First-principles data

| crystal | space group | case | theory | remark | result |
|---|---|---|---|---|---|
| ordered Ba₀.₅Sr₀.₅Nb₂O₆ | P4/mmm, #123 | holes | r2SCAN + SOC | - | 300 K Seebeck coefficient when doped to 1e+18 carriers per cubic centimeter 763 μV K⁻¹; 300 K Seebeck coefficient when doped to 1e+19 carriers per cubic centimeter 565 μV K⁻¹; 300 K Seebeck coefficient when doped to 1e+20 carriers per cubic centimeter 367 μV K⁻¹; 300 K Seebeck coefficient when doped to 1e+21 carriers per cubic centimeter 173 μV K⁻¹ |
| lithium yttrium borohydride | P4̄2m, #111 | electrons | HSE06 + SOC | - | 300 K Seebeck coefficient when doped to 1e+18 carriers per cubic centimeter -669 μV K⁻¹; 300 K Seebeck coefficient when doped to 1e+19 carriers per cubic centimeter -471 μV K⁻¹; 300 K Seebeck coefficient when doped to 1e+20 carriers per cubic centimeter -275 μV K⁻¹; 300 K Seebeck coefficient when doped to 1e+21 carriers per cubic centimeter -94 μV K⁻¹ |
| α-ruthenium tetraphosphide | P2₁/c, #14 | electrons | HSE06 + SOC | - | 300 K Seebeck coefficient when doped to 1e+18 carriers per cubic centimeter -621 μV K⁻¹; 300 K Seebeck coefficient when doped to 1e+19 carriers per cubic centimeter -425 μV K⁻¹; 300 K Seebeck coefficient when doped to 1e+20 carriers per cubic centimeter -242 μV K⁻¹; 300 K Seebeck coefficient when doped to 1e+21 carriers per cubic centimeter -90 μV K⁻¹ |
| Ge₂Ta₂O₇ | Cmc2₁, #36 | holes | HSE06 + SOC | - | 300 K Seebeck coefficient when doped to 1e+18 carriers per cubic centimeter 595 μV K⁻¹; 300 K Seebeck coefficient when doped to 1e+19 carriers per cubic centimeter 397 μV K⁻¹; 300 K Seebeck coefficient when doped to 1e+20 carriers per cubic centimeter 200 μV K⁻¹; 300 K Seebeck coefficient when doped to 1e+21 carriers per cubic centimeter 60 μV K⁻¹ |
| antiperovskite Mg₃BiN | - | electrons | r2SCAN + SOC | The undoped crystal's own electrons and holes change the coefficient by 10 μV/K or more up to 10¹⁸ per cm³ at 900 K, and the second set's often at heavier doping and lower temperature too. Those values hang on the gap, and on giving electrons and holes the same relaxation time. r2SCAN usually makes a gap too narrow. HSE06 gives these bands a gap of 0.80 eV | 300 K Seebeck coefficient when doped to 1e+18 carriers per cubic centimeter -397 μV K⁻¹; 300 K Seebeck coefficient when doped to 1e+19 carriers per cubic centimeter -208 μV K⁻¹; 300 K Seebeck coefficient when doped to 1e+20 carriers per cubic centimeter -68 μV K⁻¹; 300 K Seebeck coefficient when doped to 1e+21 carriers per cubic centimeter -29 μV K⁻¹ |
| Ag₄HgGe₂S₇ | Cc, #9 | holes | HSE06 + SOC | - | 300 K Seebeck coefficient when doped to 1e+18 carriers per cubic centimeter 586 μV K⁻¹; 300 K Seebeck coefficient when doped to 1e+19 carriers per cubic centimeter 388 μV K⁻¹; 300 K Seebeck coefficient when doped to 1e+20 carriers per cubic centimeter 195 μV K⁻¹; 300 K Seebeck coefficient when doped to 1e+21 carriers per cubic centimeter 41 μV K⁻¹ |
| ordered Sr₀.₂₅Ca₀.₇₅HfO₃ | Pm, #6 | holes | r2SCAN + SOC | - | 300 K Seebeck coefficient when doped to 1e+18 carriers per cubic centimeter 649 μV K⁻¹; 300 K Seebeck coefficient when doped to 1e+19 carriers per cubic centimeter 452 μV K⁻¹; 300 K Seebeck coefficient when doped to 1e+20 carriers per cubic centimeter 268 μV K⁻¹; 300 K Seebeck coefficient when doped to 1e+21 carriers per cubic centimeter 124 μV K⁻¹ |
| yttrium nickel bromide (Y₆NiBr₁₀) | P1̄, #2 | holes | HSE06 + SOC | - | 300 K Seebeck coefficient when doped to 1e+18 carriers per cubic centimeter 584 μV K⁻¹; 300 K Seebeck coefficient when doped to 1e+19 carriers per cubic centimeter 387 μV K⁻¹; 300 K Seebeck coefficient when doped to 1e+20 carriers per cubic centimeter 197 μV K⁻¹; 300 K Seebeck coefficient when doped to 1e+21 carriers per cubic centimeter 49 μV K⁻¹ |
| sodium tellurate(VI) | Pbcn, #60 | electrons | HSE06 + SOC | - | 300 K Seebeck coefficient when doped to 1e+18 carriers per cubic centimeter -408 μV K⁻¹; 300 K Seebeck coefficient when doped to 1e+19 carriers per cubic centimeter -217 μV K⁻¹; 300 K Seebeck coefficient when doped to 1e+20 carriers per cubic centimeter -76 μV K⁻¹ |
| Hg2GeSe4 | I-4 | electrons | r2SCAN + SOC | The undoped crystal's own electrons and holes change the coefficient by 10 μV/K or more up to 10¹⁸ per cm³ at 900 K, and the second set's often at heavier doping and lower temperature too. Those values hang on the gap, and on giving electrons and holes the same relaxation time. r2SCAN usually makes a gap too narrow. HSE06 gives these bands a gap of 1.14 eV | 300 K Seebeck coefficient when doped to 1e+18 carriers per cubic centimeter -202 μV K⁻¹; 300 K Seebeck coefficient when doped to 1e+19 carriers per cubic centimeter -68 μV K⁻¹; 300 K Seebeck coefficient when doped to 1e+20 carriers per cubic centimeter -22 μV K⁻¹ |
| Ca₅Ge₃O₁₁ | P1̄, #2 | holes | r2SCAN + SOC | The holes are so heavy that they may hop rather than move in bands, which the calculation assumes | 300 K Seebeck coefficient when doped to 1e+18 carriers per cubic centimeter 686 μV K⁻¹; 300 K Seebeck coefficient when doped to 1e+19 carriers per cubic centimeter 488 μV K⁻¹; 300 K Seebeck coefficient when doped to 1e+20 carriers per cubic centimeter 290 μV K⁻¹; 300 K Seebeck coefficient when doped to 1e+21 carriers per cubic centimeter 98 μV K⁻¹ |
| magnesium germanium nitride | I4̄2d, #122 | holes | HSE06 + SOC | - | 300 K Seebeck coefficient when doped to 1e+18 carriers per cubic centimeter 557 μV K⁻¹; 300 K Seebeck coefficient when doped to 1e+19 carriers per cubic centimeter 367 μV K⁻¹; 300 K Seebeck coefficient when doped to 1e+20 carriers per cubic centimeter 217 μV K⁻¹; 300 K Seebeck coefficient when doped to 1e+21 carriers per cubic centimeter 111 μV K⁻¹ |
| AgGa₃As₂Se₂ | P4̄m2, #115 | holes | r2SCAN + SOC | The undoped crystal's own electrons and holes change the coefficient by 10 μV/K or more up to 10¹⁸ per cm³ at 600 K and up to 10¹⁹ at 900 K, and the second set's often at heavier doping and lower temperature too. Those values, of which some even have their sign reversed, hang on the gap, and on giving electrons and holes the same relaxation time. r2SCAN usually makes a gap too narrow. HSE06 gives these bands a gap of 0.87 eV | 300 K Seebeck coefficient when doped to 1e+18 carriers per cubic centimeter 474 μV K⁻¹; 300 K Seebeck coefficient when doped to 1e+19 carriers per cubic centimeter 297 μV K⁻¹; 300 K Seebeck coefficient when doped to 1e+20 carriers per cubic centimeter 157 μV K⁻¹; 300 K Seebeck coefficient when doped to 1e+21 carriers per cubic centimeter 60 μV K⁻¹ |
| strontium zirconium nitride (Sr₄ZrN₄) | P1̄, #2 | holes | HSE06 + SOC | - | 300 K Seebeck coefficient when doped to 1e+18 carriers per cubic centimeter 610 μV K⁻¹; 300 K Seebeck coefficient when doped to 1e+19 carriers per cubic centimeter 413 μV K⁻¹; 300 K Seebeck coefficient when doped to 1e+20 carriers per cubic centimeter 224 μV K⁻¹; 300 K Seebeck coefficient when doped to 1e+21 carriers per cubic centimeter 70 μV K⁻¹ |
| ZnGaPS | R3m, #160 | electrons | HSE06 + SOC | - | 300 K Seebeck coefficient when doped to 1e+18 carriers per cubic centimeter -466 μV K⁻¹; 300 K Seebeck coefficient when doped to 1e+19 carriers per cubic centimeter -273 μV K⁻¹; 300 K Seebeck coefficient when doped to 1e+20 carriers per cubic centimeter -114 μV K⁻¹; 300 K Seebeck coefficient when doped to 1e+21 carriers per cubic centimeter -43 μV K⁻¹ |
| hexagonal trilithium phosphide | - | holes | HSE06 + SOC | - | 300 K Seebeck coefficient when doped to 1e+18 carriers per cubic centimeter 562 μV K⁻¹; 300 K Seebeck coefficient when doped to 1e+19 carriers per cubic centimeter 366 μV K⁻¹; 300 K Seebeck coefficient when doped to 1e+20 carriers per cubic centimeter 184 μV K⁻¹; 300 K Seebeck coefficient when doped to 1e+21 carriers per cubic centimeter 48 μV K⁻¹ |
| B6P | R-3m | holes | r2SCAN + SOC | - | 300 K Seebeck coefficient when doped to 1e+18 carriers per cubic centimeter 651 μV K⁻¹; 300 K Seebeck coefficient when doped to 1e+19 carriers per cubic centimeter 454 μV K⁻¹; 300 K Seebeck coefficient when doped to 1e+20 carriers per cubic centimeter 262 μV K⁻¹; 300 K Seebeck coefficient when doped to 1e+21 carriers per cubic centimeter 87 μV K⁻¹ |
| CuPSe₄ | C2/c, #15 | electrons | r2SCAN + SOC | The undoped crystal's own electrons and holes change the coefficient by 10 μV/K or more up to 10¹⁸ per cm³ at 600 K and up to 10¹⁹ at 900 K, and the second set's often at heavier doping and lower temperature too. Those values hang on the gap, and on giving electrons and holes the same relaxation time. r2SCAN usually makes a gap too narrow. HSE06 gives these bands a gap of 1.24 eV | 300 K Seebeck coefficient when doped to 1e+18 carriers per cubic centimeter -623 μV K⁻¹; 300 K Seebeck coefficient when doped to 1e+19 carriers per cubic centimeter -425 μV K⁻¹; 300 K Seebeck coefficient when doped to 1e+20 carriers per cubic centimeter -232 μV K⁻¹; 300 K Seebeck coefficient when doped to 1e+21 carriers per cubic centimeter -66 μV K⁻¹ |
| B1 indium mononitride | - | holes | r2SCAN + SOC | The undoped crystal's own electrons and holes change the coefficient by 10 μV/K or more up to 10¹⁹ per cm³ at 600 K and up to 10²⁰ at 900 K, and the second set's often at heavier doping and lower temperature too. Those values, of which some even have their sign reversed, hang on the gap, and on giving electrons and holes the same relaxation time. r2SCAN usually makes a gap too narrow. HSE06 gives these bands a gap of 0.96 eV | 300 K Seebeck coefficient when doped to 1e+18 carriers per cubic centimeter 772 μV K⁻¹; 300 K Seebeck coefficient when doped to 1e+19 carriers per cubic centimeter 575 μV K⁻¹; 300 K Seebeck coefficient when doped to 1e+20 carriers per cubic centimeter 376 μV K⁻¹; 300 K Seebeck coefficient when doped to 1e+21 carriers per cubic centimeter 179 μV K⁻¹ |
| lead tantalum fluoride (PbTaF₇) | P2₁/m, #11 | electrons | HSE06 + SOC | - | 300 K Seebeck coefficient when doped to 1e+18 carriers per cubic centimeter -609 μV K⁻¹; 300 K Seebeck coefficient when doped to 1e+19 carriers per cubic centimeter -411 μV K⁻¹; 300 K Seebeck coefficient when doped to 1e+20 carriers per cubic centimeter -221 μV K⁻¹; 300 K Seebeck coefficient when doped to 1e+21 carriers per cubic centimeter -73 μV K⁻¹ |
| Cu2HgSiTe3S | Cm | holes | r2SCAN + SOC | The undoped crystal's own electrons and holes change the coefficient by 10 μV/K or more up to 10¹⁸ per cm³ at 300 K, up to 10¹⁹ at 600 K and up to 10²⁰ at 900 K, and the second set's often at heavier doping and lower temperature too. Those values, of which some even have their sign reversed, hang on the gap, and on giving electrons and holes the same relaxation time. r2SCAN usually makes a gap too narrow. HSE06 gives these bands a gap of 0.70 eV | 300 K Seebeck coefficient when doped to 1e+18 carriers per cubic centimeter 345 μV K⁻¹; 300 K Seebeck coefficient when doped to 1e+19 carriers per cubic centimeter 196 μV K⁻¹; 300 K Seebeck coefficient when doped to 1e+20 carriers per cubic centimeter 86 μV K⁻¹; 300 K Seebeck coefficient when doped to 1e+21 carriers per cubic centimeter 46 μV K⁻¹ |
| titanium tin oxide (Ti₂Sn₃O₁₀) | Cmm2, #35 | holes | r2SCAN + SOC | - | 300 K Seebeck coefficient when doped to 1e+18 carriers per cubic centimeter 567 μV K⁻¹; 300 K Seebeck coefficient when doped to 1e+19 carriers per cubic centimeter 369 μV K⁻¹; 300 K Seebeck coefficient when doped to 1e+20 carriers per cubic centimeter 178 μV K⁻¹; 300 K Seebeck coefficient when doped to 1e+21 carriers per cubic centimeter 50 μV K⁻¹ |
| barium copper scandium sulfide (BaCuScS₃) | Cmcm, #63 | electrons | r2SCAN + SOC | The undoped crystal's own electrons and holes change the coefficient by 10 μV/K or more up to 10¹⁸ per cm³ at 900 K, and the second set's often at heavier doping and lower temperature too. Those values hang on the gap, and on giving electrons and holes the same relaxation time. r2SCAN usually makes a gap too narrow. HSE06 gives these bands a gap of 1.76 eV | 300 K Seebeck coefficient when doped to 1e+18 carriers per cubic centimeter -468 μV K⁻¹; 300 K Seebeck coefficient when doped to 1e+19 carriers per cubic centimeter -273 μV K⁻¹; 300 K Seebeck coefficient when doped to 1e+20 carriers per cubic centimeter -107 μV K⁻¹; 300 K Seebeck coefficient when doped to 1e+21 carriers per cubic centimeter -29 μV K⁻¹ |
| bismuth zinc titanate | Cm, #8 | holes | r2SCAN + SOC | - | 300 K Seebeck coefficient when doped to 1e+18 carriers per cubic centimeter 559 μV K⁻¹; 300 K Seebeck coefficient when doped to 1e+19 carriers per cubic centimeter 361 μV K⁻¹; 300 K Seebeck coefficient when doped to 1e+20 carriers per cubic centimeter 164 μV K⁻¹; 300 K Seebeck coefficient when doped to 1e+21 carriers per cubic centimeter 26 μV K⁻¹ |
| magnesium rhodium aluminum boride (Mg₂Rh₅AlB₂) | P4/mbm, #127 | electrons | r2SCAN + SOC | The undoped crystal's own electrons and holes change the coefficient by 10 μV/K or more up to 10²¹ per cm³ at 300 K, up to 10²¹ at 600 K and up to 10²¹ at 900 K, and the second set's often at heavier doping and lower temperature too. Those values, of which some even have their sign reversed, hang on the overlap, and on giving electrons and holes the same relaxation time. r2SCAN can close a real gap | 300 K Seebeck coefficient when doped to 1e+18 carriers per cubic centimeter 9 μV K⁻¹; 300 K Seebeck coefficient when doped to 1e+19 carriers per cubic centimeter 9 μV K⁻¹; 300 K Seebeck coefficient when doped to 1e+20 carriers per cubic centimeter 9 μV K⁻¹; 300 K Seebeck coefficient when doped to 1e+21 carriers per cubic centimeter 10 μV K⁻¹ |
| PrSF | P4/nmm, #129 | holes | HSE06 | - | 300 K Seebeck coefficient when doped to 1e+18 carriers per cubic centimeter 578 μV K⁻¹; 300 K Seebeck coefficient when doped to 1e+19 carriers per cubic centimeter 380 μV K⁻¹; 300 K Seebeck coefficient when doped to 1e+20 carriers per cubic centimeter 186 μV K⁻¹; 300 K Seebeck coefficient when doped to 1e+21 carriers per cubic centimeter 49 μV K⁻¹ |
| BiAlO3 | Pmc21 | electrons | HSE06 + SOC | - | 300 K Seebeck coefficient when doped to 1e+18 carriers per cubic centimeter -439 μV K⁻¹; 300 K Seebeck coefficient when doped to 1e+19 carriers per cubic centimeter -245 μV K⁻¹; 300 K Seebeck coefficient when doped to 1e+20 carriers per cubic centimeter -86 μV K⁻¹ |
| caesium hexachloroplumbate(IV) | Fm3̄m, #225 | electrons | r2SCAN + SOC | - | 300 K Seebeck coefficient when doped to 1e+18 carriers per cubic centimeter -400 μV K⁻¹; 300 K Seebeck coefficient when doped to 1e+19 carriers per cubic centimeter -210 μV K⁻¹; 300 K Seebeck coefficient when doped to 1e+20 carriers per cubic centimeter -69 μV K⁻¹ |
| rubidium zinc beryllium fluoride (RbZnBe₃F₉) | P6̄c2, #188 | holes | r2SCAN + SOC | The holes are so heavy that they may hop rather than move in bands, which the calculation assumes | 300 K Seebeck coefficient when doped to 1e+18 carriers per cubic centimeter 825 μV K⁻¹; 300 K Seebeck coefficient when doped to 1e+19 carriers per cubic centimeter 626 μV K⁻¹; 300 K Seebeck coefficient when doped to 1e+20 carriers per cubic centimeter 428 μV K⁻¹; 300 K Seebeck coefficient when doped to 1e+21 carriers per cubic centimeter 225 μV K⁻¹ |
| B32 LiGa | - | electrons | HSE06 + SOC | - | 300 K Seebeck coefficient when doped to 1e+18 carriers per cubic centimeter -2 μV K⁻¹; 300 K Seebeck coefficient when doped to 1e+19 carriers per cubic centimeter -3 μV K⁻¹; 300 K Seebeck coefficient when doped to 1e+20 carriers per cubic centimeter -11 μV K⁻¹; 300 K Seebeck coefficient when doped to 1e+21 carriers per cubic centimeter -43 μV K⁻¹ |
| yttrium(III) fluoride | P6₃/m, #176 | electrons | r2SCAN + SOC | - | 300 K Seebeck coefficient when doped to 1e+18 carriers per cubic centimeter -579 μV K⁻¹; 300 K Seebeck coefficient when doped to 1e+19 carriers per cubic centimeter -382 μV K⁻¹; 300 K Seebeck coefficient when doped to 1e+20 carriers per cubic centimeter -193 μV K⁻¹; 300 K Seebeck coefficient when doped to 1e+21 carriers per cubic centimeter -65 μV K⁻¹ |
| magnesium zinc tungsten nitride (MgZn₂WN₄) | I4̄2m, #121 | electrons | r2SCAN + SOC | - | 300 K Seebeck coefficient when doped to 1e+18 carriers per cubic centimeter -458 μV K⁻¹; 300 K Seebeck coefficient when doped to 1e+19 carriers per cubic centimeter -264 μV K⁻¹; 300 K Seebeck coefficient when doped to 1e+20 carriers per cubic centimeter -102 μV K⁻¹; 300 K Seebeck coefficient when doped to 1e+21 carriers per cubic centimeter -43 μV K⁻¹ |